First-principles data

With BEEF-vdW on rev-vdW-DF2 geometries, we obtain for an ordered monolayer of the thiol C10H5F17S (R-SH → RS* + H*, R = 1H,1H,2H,2H-perfluorodecyl, H* on a surface anion) on bare (0001)-oriented α-Al$_{2}$O$_{3}$ substrate (remark: not checked against measurements; a small difference, which magnifies errors; at one density or more, a surface atom has sunk, which raises the work function, and another form may be as low) an energy change per molecule added on taking the packing density from 2.04 to 2.56 per nm² (negative if energy is released) of -0.5 eV. With optB88-vdW//r2SCAN+rVV10, we obtain for an inhibitor layer of pyridine (bound by pyridine → C5H4N* + ½ H2) on bare Cu(111) surface (1.48 nm² surface unit cell) (remark: r2SCAN+rVV10 missed its lab check on layers' densities and losses; the full layer is unfavourable at 200 °C and 100 Pa) a reaction energy per additional molecule on increasing the coverage from 4 to 4.7 nm⁻² of 0.12 eV and a reaction energy per additional molecule on increasing the coverage from 4.7 to 5.4 nm⁻² of 1.03 eV.